DFT results

cubic Fr2RbGaF6 (francium rubidium gallium fluoride) [Fm-3m], Al on the Ga site, 1 in 4; PBEsol; substitution energy E_sub: -3.49 eV
Ga4TeS3 [Cm]; HISS+SOC; theoretical direct band gap: 2.332 eV
monoclinic Ca4Ag4Te4I3Cl [Cm]; rev-vdW-DF2; average volume per atom: 31.3 A^3/atom
monoclinic Hf3ZrS2Se6 [Pm], nanosheet, 2 layers; TPSS; electron affinity χ: 5.13 eV
tetragonal HfTi4N4 (hafnium titanium nitride) [I4/m], Pb on the Ti site, 1 in 16; PBEsol; density of states within about 0.4 eV of the Fermi energy: 0.465 states/eV per atom
clinopyroxene MgGeO3, Au on the Mg site (site 1 of 2), 1 in 8; DD-PBE0; theoretical gap between the highest occupied and lowest unoccupied levels: 3.383 eV; total spin magnetic moment of the cell: 1 μB; largest on-site spin moment: 0.622 μB
HfZrSn2Se8 [P3m1], Sb substituting for Sn (site 1 of 2), 1 in 6; HSE06+D3(BJ); substitution energy E_sub: 1.04 eV
orthorhombic Sr2Pd3ZnAl2Ga2 [I2_12_12_1]; BEEF-vdW (remark: doubtful: it includes the strain energy of another functional's geometry); mixing energy relative to Sr2Pd3ZnGa4 and Sr2Pd3ZnAl4 in the P-4m2 structure: 1.403 meV per atom
hexagonal NpB2 (neptunium boride) [P6/mmm], neutral Np vacancy, 24-atom cell, B-rich; LDA; ΔEf: 3.03 eV
ZrTaAg [P4/nmm], (100) surface, 8.5 Å film; PET-OMat-S (machine-learned potential); γ_surf: 1.74 J/m^2
orthorhombic Sc2Ni2Si (scandium nickel silicide) [Immm], (1 0 0) face, 3.9 Å film; r2SCAN; vacuum work function: 3.78 eV
(10-10)-oriented trigonal Ca-Zn-Ga compound Ca3Zn2Ga surface [P-3m1], 13.3 Å film; BEEF-vdW (remark: doubtful: it includes the strain energy of another functional's geometry); γ_surf: 0.83 J/m^2
trigonal Ti-Cu-Al compound Ti5Cu3Al2 [P3m1], neutral Al vacancy (site 1 of 2), 40-atom cell; HSE06; density of states within about 0.4 eV of the Fermi energy: 0.564 states/eV per atom
MgTa4Rh5 [P4/mmm], neutral Ta vacancy (site 2 of 2), 40-atom cell; r2SCAN; average outward displacement of the defect's nearest neighbors: -0.111 Å; largest atomic shift in the host crystal: 0.278 Å
orthorhombic CaMg3O4 (calcium magnesium oxide) [Pmmm]; r2SCAN; cell length a: 3.067 Å; lattice parameter b: 4.426 Å; cell parameter along the c axis: 6.198 Å
monoclinic Hf2Zr3S7Se3 [Cm], nanosheet, 1 layer; r2SCAN+rVV10; theoretical band gap: 1.13 eV
(1 0 0)-oriented monoclinic Nb-Mo-Al compound NbMo2Al8 surface [C2/m], 9.1 Å film; r2SCAN+D3(BJ)-ATM+SOC (remark: doubtful: it includes the strain energy of another functional's geometry); γ_surf: 2.46 J/m^2
(1 0 0)-oriented orthorhombic Ni-Ti compound NiTi surface [Pnma], 10.2 Å film; HSEsol (remark: doubtful: it includes the strain energy of another functional's geometry); γ_surf: 2.52 J/m^2
hexagonal Sc-Zn compound ScZn2 [P-62m], W on the Sc site, 1 in 9; PBEsol; density of states within about 0.4 eV of the Fermi energy: 0.508 states/eV per atom
trigonal Li-Ac-Bi compound Li3AcBi2 [P-3m1]; r2SCAN+SOC; theoretical band gap: 0.00 eV
hexagonal Ti4GaAlN2 (titanium gallium aluminum nitride) [P-6m2]; PET-OMAD-S (machine-learned potential) (remark: without LO-TO splitting); highest-frequency Γ mode without LO–TO splitting: 614 cm-1
trigonal PdNi2InSb (palladium nickel indium antimonide) [P3m1], neutral Ni on the Pd site, 30-atom cell, from the pure elements; optPBE-vdW (remark: doubtful: it includes the strain energy of another functional's geometry); ΔEf: 0.46 eV
(1 0 1)-oriented rutile-type CaCl2 surface, 3.5 Å film; PBEsol; ionization energy: 6.68 eV
tetragonal CdCoOS [P4/nmm]; CHGNet 0.3.0 (machine-learned potential) (remark: without LO-TO splitting); highest-frequency Γ mode without LO–TO splitting: 366 cm-1